compound & symmetry & system & experimental value & theory & ionization potential [eV] \\
\hline
monoclinic CaCdBr$_{4}$ & C2/m, monoclinic & two-dimensional crystal, N = 2 layers & - & PBE+D3(BJ) & 7.34 \\
(10$\bar{1}$0)-oriented 6H-ZnS surface & - & 4.4 Å slab & ZnS (phase not stated): ionisation energy = 7.6 eV & DFT-PBE & 4.96 \\
(11$\bar{2}$0)-oriented trigonal Al$_{3}$BiAsSb surface & P3m1, trigonal & 4.3 Å slab & - & DFT-PBEsol & 5.14 \\
(11$\bar{2}$0)-oriented w-BN surface & - & 6.4 Å slab & - & DFT-PBEsol & 6.52 \\